## hydroxylated monoclinic ZrO2(-111), with 4.5 bridging OH per nm², reaction O-H* + Ru(C6H6)(chd) → O-Ru(C6H6)(chd·H)* (Ru(C6H6)(chd) = (benzene)(1,3-cyclohexadiene)ruthenium), 1.33 nm² cell
r²SCAN+rVV10 results
remark: this method missed its lab check on barriers; a lower path may exist; the saddle may be that of another motion
energy barrier with respect to the adsorbed state: 1.16 eV
saddle-point energy relative to the isolated reactants: 0.17 eV

## Ru (0001), bare, reaction CH3S* + H2 → MeSH + H* at a full inhibitor layer of methanethiol (bound by MeSH → CH3S* + ½ H2; 6.3 per nm²), 1.57 nm² of surface per supercell
rev-vdW-DF2//r²SCAN+rVV10 results
remark: r2SCAN+rVV10 missed its lab check on layers' densities and losses
energy barrier with respect to the adsorbed state: 0.72 eV
saddle-point energy relative to the isolated reactants: 0.70 eV
largest Ea from a path minimum: 0.92 eV
reaction energy from the separated reactants to the adsorbed products: 0.51 eV
reaction energy including product desorption, relative to the separated reactants: 1.45 eV
desorption energy of the gaseous by-product: 0.94 eV